DFT results

We ran r²SCAN+rVV10 on a top Zn atom (originally bonded to 5 F) carrying 2 dmae (the surface has 2 F fewer; dmae = 2-dimethylaminoethoxide) on ZnF₂(110) (1.65 nm² supercell) (remark: a state may be metastable) and found that its Bader partial charge on the zinc atom is 1.45 e, its total ligand charge from Bader analysis is -1.01 e, its outward displacement of the Zn atom is 0.08 angstrom, its shortest Zn–surface bond length is 1.96 angstrom and its number of unbroken bonds between the Zn atom and the surface is 3.
We ran r²SCAN+rVV10 on an interstitial zinc atom (Znᵢ) in orthorhombic antimony triselenide and found that its zinc Bader net charge at a total defect charge of +2 is 0.81 e and its zinc Bader net charge at a total defect charge of 0 is 0.63 e.